| Compound | Symmetry | Case | Functional | Result |
|---|---|---|---|---|
| InGa2Ni6 | C2/m, monoclinic | - | GGA-PBEsol | mean density of states in a window of roughly ±0.2 eV centred on E_F 0.815 states/eV per atom |
| Co4FeRu | Pmmm, orthorhombic | constrained to the RuFeIr4 lattice | GGA-PBEsol | mean density of states in a window of roughly ±0.2 eV centred on E_F 1.517 states/eV per atom; DOS spin polarization near E_F -44.28 %; maximum atom-resolved spin moment 2.834 μB; orbital magnetic moment of the most magnetic element 0.081 μB |
| Zr2MgN | C2/m, monoclinic | - | r²SCAN | mean density of states in a window of roughly ±0.2 eV centred on E_F 0.617 states/eV per atom; ⟨v_F⟩ 3.189 10⁵ m/s |
| TiSi2C3 | P3m1, trigonal | - | rev-vdW-DF2 | mean density of states in a window of roughly ±0.2 eV centred on E_F 0.508 states/eV per atom |